Task: estimate the RPBE on rescaled r2SCAN geometries result for O bound to the Si vacancy in Ti$_{3}$SiC$_{2}$ (space group P6$_{3}$/mmc, hexagonal) (O next to 3 Ti) (remark: not checked against measurements; the lowest interstitial has a host atom off its site, which may take a high barrier to reach).
Answer: interstitial O–vacancy binding energy without zero-point correction (positive = attractive) 1.23 eV and zero-point-corrected vacancy binding energy E$_{bind}$ of interstitial O (ZPE from r2SCAN, positive when binding is favorable) 1.23 eV

Task: estimate the r2SCAN-D4/SMD//B3LYP-D4 result for H$_{3}$PO$_{4}$-assisted water cleavage of the B–N bond, BN cluster model B(NH$_{2}$)(OH)-NHB(NH$_{2}$)$_{2}$, aqueous (3 further explicit waters, etchant at 1 mol/L, an alternative to the lowest path found, associative path) (remark: this method missed its lab check).
Answer: ΔG‡(25 °C, largest rise from reactants or any earlier minimum) 35.4 kJ/mol

Q: What does r²SCAN give for interstitial O in NbB2 (space group P6/mmm) (most stable site, O next to 2 B) (remark: the real crystal is probably full of vacancies, unlike this ideal one)?
A: The d$_{min}$(O-B) is 1.41 Å and the d(O–nearest ideal B site) is 1.09 Å.

Q: What does r2SCAN on HSE06 geometries give for La replacing Al neighboring Mg replacing Al ($\mathrm{La_{Al}}$–$\mathrm{Mg_{Al}}$) in sapphire (Al$_{2}$O$_{3}$) (charge 0, spin 1/2, about C1 symmetry, nucleus: O with 4 Al at 1.85 to 1.98 Å, 2.58 Å from the atom with the most spin)?
A: The ¹⁷O C$_{Q}$ is 2.16 MHz and the Voronoi spin population of the atom is 0.026 electrons.

Task: estimate the HSE06 result for an O vacancy with added N near the interface of amorphous Al2O3 on bixbyite In2O3(001) (2.4 Å into the bixbyite In2O3 from interface 1) (remark: one site in one model; a metastable level; the defect moves or rebonds away from this site; includes a wider rearrangement of the stack; this method missed its lab check).
Answer: thermodynamic charge transition level ε(+3/+2) above the valence-band maximum of bixbyite In$_{2}$O$_{3}$ 2.07 eV

Task: estimate the PBEsol ΔSCF on r2SCAN+rVV10 geometries result for an O atom (bonded to H and C, and to Ga of the surface) of intact adsorbed MeOH on clean (10$\bar{1}$0) surface of GaN (coverage 1.01 per nm²) (remark: not checked against measurements; at best metastable, as a reacted form is lower).
Answer: O 1s core-level shift relative to O bonded to H and C in gas-phase methanol 0.27 eV

Q: What does ωB97M-V//r2SCAN+rVV10 give for the reaction Sn(HCOO)* + F* + HCOOH(g) → Sn(HCOO)2* + HF(g) at a top Sn atom (originally bonded to 6 F) on SnF$_{4}$ (001) surface (1.65 nm² cell) (remark: not checked against measurements)?
A: The reaction energy for uptake of the ligand is 0.04 eV.

Task: estimate the r2SCAN-D4//ωB97X-D3(BJ) result for the gas-phase dissociative ionization e⁻ + MnCp(CO)(N2) → MnCp(N2)⁺ + CO + 2 e⁻ (remark: not checked against measurements; a ground state's spin is unsure).
Answer: thermochemical threshold at 0 K 7.70 eV

Q: What does RPBE at r2SCAN's lattice give for C on O's site next to C on O's site in HfZrO4 (space group Pc) (polar orthorhombic phase, Hf and Zr in alternate (001) planes, charge +4, at a 4-fold site of O, C1 symmetry, local vibrational mode: the 2nd highest of 4) (remark: its lab check passed, but had no case like this; the structure may be metastable in r2SCAN)?
A: The ν$_{harm}$ is 1075 cm⁻¹.

Task: estimate the DD-r2SCAN result for B replacing Si neighboring F replacing O ($\mathrm{B_{Si}}$–$\mathrm{F_{O}}$) in HfSiO$_{4}$ (space group I4$_{1}$/amd, tetragonal) (in its lowest form at each charge) (remark: not checked against measurements).
Answer: trap level E$_{t}$ − E$_{v}$ (+/0) 1.11 eV, pressure derivative of the (+1/0) level position above the valence-band maximum -13 meV/GPa and pressure derivative of the (+1/0) level depth below the conduction-band minimum 37 meV/GPa

Task: estimate the HSE06 result for an In-on-P antisite defect ($\mathrm{In_{P}}$) in InP (charge -1, spin 1/2, about Cs symmetry, nucleus: P with 4 In at 2.54 to 2.61 Å, 4.14 Å from the atom with the most spin, mean of 2 alike) (remark: the isotropic part lacks core polarization).
Answer: A$_{iso}$(³¹P) 71.3 MHz and ³¹P dipolar HFC A$_{dip}$ (A∥ = A$_{iso}$ + 2A_dip) 14.0 MHz

Task: estimate the r²SCAN result for a free-standing 1.12 nm thick (110) film of W (space group Im-3m) (5 atomic layers, with 7 Cl atoms/nm² adsorbed in an ordered layer on the top face) (remark: not checked against measurements; the adsorbed atoms are so close that they probably repel and overlap).
Answer: chlorine adsorption energy ΔE$_{ads}$ per adatom (referenced to ½ Cl$_{2}$, negative if favorable, without zero-point correction) -2.68 eV